Computed values

We ran GGA-PBEsol on PbFCl-type gadolinium oxychloride (-3% uniaxial strain along [001]) and found that its mean transverse strain is 0.969 %.

We ran GGA-PBEsol on BaSr2MgSb2O (I4mm) and found that its formation energy is -1.36 eV per atom.

We ran HSE on TiSn2S6 (P-31m) (remark: doubtful: it includes the strain energy of another functional's geometry) and found that its formation energy is -0.68 eV per atom.

When cadmium metastannate (CdSnO3) (R-3) (on the lattice of MgSnO3) is calculated with DD-RSH-CAM, the theoretical band gap is 4.61 eV. As measured, unstrained CdSnO3 (ilmenite, R-3) has a band gap of 3.07 eV.

When Sc3Sb2Te (P63/mmc) is calculated with HSE, the theoretical band gap is 0.00 eV.

We ran vdW-DF-C09 on ScHfGa (P4/nmm) (on the lattice of ScHfSn) and found that its density of states within about 0.2 eV of the Fermi level is 0.926 states/eV per atom.

We ran mBEEF on VPt2S6 (R-3) (spins alternating (0001) planes) and found that its net magnetic moment is 0.00 μB per atom.

We ran r²SCAN on Hf4TiMo (Amm2) (at 4 GPa) and found that its volume is 19.7 Å³ per atom.

We ran MACE-MPA-0 (machine-learned potential) on MnCuNi2Al4 (P4/mmm) (remark: without LO-TO splitting) and found that its highest zone-center phonon frequency is 332 cm⁻¹.

We ran HSE on NbPdSi (Pnma) (+2.4% biaxial strain in the (010) plane) and found that its density of states within about 0.4 eV of the Fermi level is 0.420 states/eV per atom, its energy relative to the unstrained cell is 10.60 meV/atom and its mean in-plane stress, positive in tension is 4.523 GPa.

We ran GGA-PBEsol on paraelectric barium aluminate (+1.2% uniaxial strain along [0001]) (remark: doubtful) and found that its hole mass (harmonic mean over directions) is 2.028 m_e.

We ran r²SCAN on Sc3PtCu2 (P4/mmm) and found that its volume is 17.2 Å³ per atom.